Simulation summary

We ran PBEsol+D3(BJ) on a sheet of AgBiCl4 and found that its ionization energy is 6.02 eV.
When a (11-20) slab of Zr2CN in #166 (4.9 Å slab) is calculated with PBE, the E_vac − E_F is 3.34 eV.